At the hybrid DFT (HSE06) level, N_O near the a-HfO₂/a-InGa₃Zn₂O₈ interface (0.1 Å into the amorphous InGa3Zn2O8 from interface 1, at a site bonded to 2 Hf + 1 In) (remark: one site in one model; the glass itself may hold the carrier; includes a wider rearrangement of the stack; not converged with the cell's size; this method missed its lab check) shows a transition level above valence band of amorphous InGa3Zn2O8 (+5/+4) of 1.95 eV, a transition level below conduction band of amorphous InGa3Zn2O8 (+5/+4) of 0.91 eV, a transition level above valence band of amorphous HfO2 (+5/+4) of 1.40 eV, a transition level below conduction band of amorphous HfO2 (+5/+4) of 4.16 eV, a transition level above valence band of amorphous InGa3Zn2O8 (+4/+3) of 2.46 eV and a transition level below conduction band of amorphous InGa3Zn2O8 (+4/+3) of 0.40 eV.